Simulation summary

1. Mg<sub>4</sub>Na<sub>2</sub>Cs<sub>2</sub>As<sub>3</sub>P (I4mm): r2SCAN lattice constant a 6.301 Å, lattice constant c 17.34 Å, density 3.207 g/cm³, mean distance to the nearest neighbour 2.924 Å, shortest distance from Na to its first shell of neighbours 3.213 Å, longest distance from Na to its first shell of neighbours 3.258 Å
2. MgLuNO (P4/mmm), (110) plane strained biaxially by +1%: r2SCAN50 calculated smallest direct gap 5.033 eV
3. SnSi7 (P-4m2), -0.5% biaxial strain in the (001) plane: rVV10 energy relative to the unstrained cell 0.537 meV/atom, mean in-plane stress, positive in tension -0.730 GPa
4. HgCN2 (R-3m): PBEsol calculated band gap 0.59 eV
5. Al<sub>4</sub>Pd<sub>2</sub>Ir (Cmmm): r2SCAN+SOC density of states within about 0.2 eV of the Fermi level 0.281 states/eV per atom
6. Sc2SnN (R-3m): SevenNet-0 (machine-learned potential) lowest optical phonon at the zone centre (negative if imaginary) 82.20 cm⁻¹
7. MgLa (Cmcm), in the LaIn lattice: HSE06 calculated band gap 0.00 eV; vs experiment: unstrained MgLa (Pm-3m): band gap = 0 eV (a metal, no gap)
8. Au2B (P63/mmc): SevenNet-0 (machine-learned potential) (remark: doubtful: it relaxed to a cell whose proportions differ from the given one's by over 8%) energy of formation 0.59 eV/atom
9. SnIn<sub>3</sub>Ba<sub>2</sub> (Cm): AM05 density of states within about 0.2 eV of the Fermi level 0.452 states/eV per atom
10. ZrSe (P4/nmm): HSE06 lowest optical phonon at the zone centre (negative if imaginary) -84.44 cm⁻¹
11. fluorite-type In<sub>2</sub>Au, (110) plane strained biaxially by +1%: AM05 density of states within about 0.2 eV of the Fermi level 0.350 states/eV per atom, mean Fermi velocity 11.44 10⁵ m/s
12. GaMn<sub>2</sub>Ge (I4mm): PET-OMat-S (machine-learned potential) volume 13.7 Å³/atom
13. GdIr2Si2 (I4/mmm): PBEsol+U net moment 0.00 μB/atom
14. A15 PtTa<sub>3</sub>: BEEF-vdW (remark: doubtful: the average over energy may be far from the value at the Fermi level itself, and can even change the other way) density of states within about 0.4 eV of the Fermi level 1.020 states/eV per atom
15. AuCaN (P4<sub>2</sub>/mmc): WC calculated band gap 0.00 eV
16. PbTa2O6 (P4/mmm), +2.25% uniaxial strain along [001]: r2SCAN0 calculated smallest direct gap 4.726 eV